Calculated properties

Crystal & Symmetry & Case & Functional & Remark & Result \\
\hline
CuC2N2S2 & P-1 & - & PET-OMat-S (machine-learned potential) & doubtful: it includes the strain energy of another functional's geometry & formation enthalpy 0.2 eV/atom \\
BiLa$_4$AsSb$_2$ & P2/m & - & DFT-r2SCAN & - & V/N 34 Å³ per atom \\
Ba2MgIn3 & Cm & - & DFT-PBEsol & - & density of states within about 0.2 eV of the Fermi energy 0.576 states/eV per atom; Hill shear modulus 20.42 GPa; Hill-averaged Young's modulus 50.74 GPa; Poisson's ratio (Voigt–Reuss–Hill average) 0.243; polycrystalline longitudinal elastic wave velocity v$_l$ 3.265 km s⁻¹; v$_t$ (polycrystal) 1.903 km s⁻¹ \\
Ti$_5$Mg & P$\bar{6}$m2 & at a pressure of 15 GPa & PET-OMAD-S (machine-learned potential) & without LO-TO splitting & highest Γ-point phonon frequency 352 cm⁻¹ \\